DFT results

formula  symmetry  system  functional  remark  result
amorphous mixed oxide of indium, gallium and zinc in the atomic proportions 2:1:2  -  O atom (bonded to 2 In, 1 Ga and 1 Zn; 3.31 Å from the defect) at an O vacancy holding one H (charge +1; as H on metal; the missing O was bonded to 2 In and 2 Zn; nearest metals In at 2.1 Å, In at 2.3 Å, Zn at 2.5 Å, Zn at 3.1 Å and In at 3.7 Å)  DFT (r2SCAN)  not checked against measurements; a learned potential made the glass; without the cell's charged background, about 0.2 eV higher per unit of positive charge; with the core hole its sign may differ  O 1s XPS binding energy shift (initial-state approximation) referenced to the mean of all O sites in the defect-free film 0.07 eV; initial-state O 1s core-level binding energy shift relative to the same atom in the defect-free structure -0.17 eV
aluminium  Fm-3m  decohesion at a (111) layer of manganese atoms substituting for aluminum, 3.63 Mn atoms/nm² (1 per 4 primitive surface cells), charge-neutral supercell, cleaved between atomic layers 2.30 Å apart  r²SCAN+rVV10 on r²SCAN geometries  not checked against measurements  rigid ΔW_sep per Mn atom (doped minus pure crystal) 0.20 eV; maximum traction under rigid separation (estimated at the r2SCAN peak-traction opening) 15.0 GPa; relative shift of the maximum traction from the pure-crystal value, estimated at the opening of maximum traction in r2SCAN 6.9 %
sapphire (aluminium oxide)  -  Mo_Al, lowest-energy configuration for each charge state  DFT (r2SCAN)  the supercell may bias an open shell's anisotropy; not checked against measurements  dE_f/dε_∥ ((001) biaxial strain, tension positive, charge state -1, E_F = E_VBM) -421 meV/%; ∂E_form/∂ε for [100] uniaxial loading with free lateral relaxation, tensile strain positive, charge -1, Fermi energy at the VBM -149 meV/%
[VO2Cl(OH)]- (solvent: water)  -  tetrahedral geometry, singlet state  ωB97M-V/SMD//B3LYP-D4 with 12 explicit outer waters  -  total IAO charge on the outer water molecules -0.18 e
bare NiAl(110)  -  surface Al atom (bonded to 6 Ni and 2 Al, and to C and Al of the adsorbate; 0.3 Å above the adsorbate-free surface's top heavy atom) beside intact adsorbed AlMe3, coverage 1.08 per nm²  r²SCAN+rVV10  -  shortest Al–Ni bond 2.49 angstrom; longest Al-Ni bond distance 2.74 angstrom; minimum Al–Al bond length 2.88 angstrom; upper end of the Al–Al bond-length range 2.89 angstrom; aluminum–carbon bond distance to the adsorbate 2.18 angstrom; Al–Al_ads bond length 2.70 angstrom
the reaction CH2CHCH2* + O* → CH2CHCH* + OH* on Co(0001)  -  -  rev-vdW-DF2  not checked against measurements  reaction energy for separately adsorbed reactants and products 0.31 eV
gaseous SiH2(OEt)⁺  -  singlet, cation of: ethoxodihydridosilicon  ωB97X-D3(BJ)  -  zero-point energy E_ZP 2.399 eV
Et2O adsorbed on bare Cu(111)  -  molecularly adsorbed at 1.14 per nm²  r²SCAN+rVV10  this method missed its lab check  ΔE_ads (negative means binding) -0.72 eV
Langmuir–Hinshelwood step NH3* + O* → NH2* + OH* on the Si termination of RhSi(011) (structure type MnP, lattice constants b < a < c)  -  -  r²SCAN+rVV10//rev-vdW-DF2  not checked against measurements  reaction energy for separately adsorbed reactants and products -1.21 eV
fluorinated monoclinic HfO2(-111), with 18.3 F per nm²  -  ligand transfer F* + TiCl4 → Cl* + TiFCl3, which hands Cl to a top Hf atom (originally bonded to 5 F and 3 O; already with 1 Cl in place of as many F), 1.31 nm² cell  rev-vdW-DF2//r²SCAN+rVV10  r2SCAN+rVV10 missed its lab check on barriers; the saddle may be that of another motion; the starting surface has a lower form; the surface is metastable, as it has a lower form  activation energy E_a, referenced to the adsorbed state 0.35 eV; E_TS relative to the separated reactants 0.13 eV; activation energy of the reverse reaction, measured from an intermediate 0.06 eV
wurtzite AlN with Ca on 12.5% of the cation sites and Ge on 12.5% of the cation sites  -  stress-free, one quasi-random Al36Ca6Ge6N48 cell  r²SCAN+rVV10  this method missed its lab check  ordinary component of the high-frequency dielectric tensor, E ⊥ c 4.58; extraordinary component of the high-frequency dielectric tensor, E ∥ c 4.71
elementary step Al(C2H5)F* + * → Al(C2H5)* + F* on RuAl(100) with Al termination  -  -  optB88-vdW//rev-vdW-DF2  this method puts whole depositions too far uphill  reaction energy for separately adsorbed reactants and products 0.65 eV